{"formula": "α-cristobalite SiO2(101) with 4.9 single silanols per nm²", "case": "band of the skeletal bend at CH bonded to two C and Hf (mixed with the bend of CH bonded to two C and Hf; skeletal bend at Hf bonded to five C and three O; the higher in wavenumber of 2 such; 2 modes per cell) at the reacting site after the step O-Hf(C5H5)(NMe2)(OH)* + H2O → O-Hf(C5H5)(OH)2* + HNMe2 (earlier: HfCp(NMe2)3 binds at O-H and loses NMe2 as HNMe2, then H2O replaces the grafted group's NMe2 with OH, releasing HNMe2), 1.6 nm² cell", "xc": "PBEsol", "remark": "not checked against measurements; the product may have lower forms", "integrated IR absorption intensity per cell, polarised along the surface normal [km/mol]": 0.1}